Computed values

| Crystal | Space group | Case | Functional | Remark | Result |
|---|---|---|---|---|---|
| HfO2:(Gd,Nb) in the polar Pca2₁ phase, on 3.12% and 3.12% of cation sites respectively | - | cell and ions relaxed to zero stress, single Hf30GdNbO64 SQS cell, single-domain state, 1 along the long axis, 3 along P measured from the fluorite phase | DFT (LDA) | not checked against measurements | stiffness tensor element c11 420 GPa; stiffness tensor element c22 412 GPa; stiffness tensor element c33 393 GPa; stiffness tensor element c23 139 GPa; stiffness tensor element c13 133 GPa; stiffness tensor element c12 170 GPa |
| elementary step CH3C(CH)CHC(CH)CH3* + * → CH3C(C)CHC(CH)CH3* + H* on Ru(10-15) | - | - | harmonic transition-state theory on rev-vdW-DF2 | this method missed its lab check on barriers | lg(k_fwd/s⁻¹) at 200 °C 11.8; lg(k_fwd/s⁻¹) at 300 °C 12.1; lg(k_fwd/s⁻¹) at 400 °C 12.3; log₁₀(k_−1/s⁻¹), reverse step, per site with θ = 1 for each reacting adsorbate, T = 300 °C 3.4 |
| a-SiO2/a-InGaZnO4 interface with a nearby oxygen vacancy | - | at a depth of 0.7 Å in amorphous InGaZnO4 from interface 2, with 1 In, 1 Si and 1 Zn nearest neighbors | DFT-HSE06 | one site in one model; a lower structure may be missing; this method missed its lab check | defect effective U parameter centered on charge state +1 -0.50 eV |
| the gas-phase protolysis Co(tmeda)Cl2 + N2H4 → Co(NH2NH)(tmeda)Cl + HCl | - | tmeda: tetramethylethylenediamine | ωB97X-D3(BJ) | - | R_Co–Cl (reacting bond in reactant 1) 2.21 Å; Mayer bond order of the first reactant's reacting cobalt–chlorine bond 0.85; Hirshfeld atomic charge on cobalt in reactant 1 0.26 e; R_H–N (reacting bond in reactant 2) 1.02 Å; Mayer bond order of the reacting H-N bond in the second reactant 0.99 |
| amorphous InGaZnO4 with a surface OH concentration of 6.9 per nm² | - | reaction O-ZnEt* + H2O → O-Zn(OH)* + C2H6 (co-reactant's ligand exchange; following O-H* + ZnEt2 → O-ZnEt* + C2H6; the grafted Zn is bonded to two O of the surface), 1.16 nm² slab cell | transition-state theory on r2SCAN+rVV10 | this method missed its lab check on barriers; one patch of a glass that a learned potential made; the barrier may be largely the molecule's release from another site | log10 of the rate constant in s⁻¹ from the adsorbed state at 400 °C 3.4 |
| disilicon dinitride oxide | Cmc2_1, #36 | O_N–V_Si center, charge 0, spin 1/2, about C1 symmetry, nucleus: O with 2 Si at 1.62 to 1.64 Å, 3.56 Å from the atom with the most spin | r2SCAN on HSE06 geometries | - | e²qQ/h for ¹⁷O -5.51 MHz; integrated spin magnetization in the atom's Voronoi volume 0.018 electrons |
| a free-standing (-101) film of 8 cation layers cut from monoclinic (P21/c) HfO2 | - | at -3% biaxial strain, bare | r2SCAN+rVV10 | the same calculation in HSE06 missed its lab check; the k-mesh can miss a band edge | ionisation energy I from bulk E_v (mean of top and bottom faces) 6.91 eV |
| SrTl2 | P6_3/mmc, #194 | cell and coordinates from the r²SCAN meta-GGA | HSE06 + Boltzmann transport with a constant mean free path | not checked against measurements | orbital magnetoresistance with the field perpendicular to the current (three-axis average, field × mean free path = 100 T nm) 4.5 %; orbital magnetoresistance with the field perpendicular to the current (three-axis average, field × mean free path = 1000 T nm) 130 %; three-axis-averaged longitudinal orbital magnetoresistance at Bλ = 100 T·nm 1.9 %; three-axis-averaged longitudinal orbital magnetoresistance at Bλ = 1000 T·nm 24 % |
| aluminum nitride | - | P_Al center, charge +1, spin 1/2, about Cs symmetry, nucleus: Al with 4 N at 1.88 to 1.90 Å, 5.18 Å from the atom with the most spin, mean of 2 alike | PBEsol on HSE06 geometries | this charge is never the stable one | quadrupole coupling constant C_Q(²⁷Al) 1.76 MHz; integrated spin magnetization in the atom's Voronoi volume 0.004 electrons |
| copper interstitial in amorphous GeO2 | - | charge state 0, ground-state site in each structural model, averaged over models | PBEsol on r2SCAN geometries | not checked against measurements; a learned potential made the glass | heat of solution relative to bulk Cu 1.79 eV; solution energy with a gas-phase Cu atom as reference -2.28 eV |
| pristine (110) facet of Mo | - | ordered monolayer of the alkyne C14H26 (R-C≡CH → RCC* + ½ H2, R = dodecyl) | BEEF-vdW on rev-vdW-DF2 geometries | not checked against measurements; a small difference, which magnifies errors | ΔE per added molecule (3.58 → 4.09 molecules/nm², ΔE < 0 favorable) -3.0 eV; ΔE per added molecule (4.09 → 4.77 molecules/nm², ΔE < 0 favorable) -3.3 eV |
| isolated S⁰–Ta⁰ atom pair | - | S → Ta (at rest), vs. E_lab, classical scattering on the repulsive part of V(r), lowest state found | scalar-relativistic r2SCAN | not checked against measurements | S_n at 118 eV 121 eV Å²; S_n at 353 eV 226 eV Å²; S_n at 1177 eV 396 eV Å²; S_n at 3532 eV 612 eV Å² |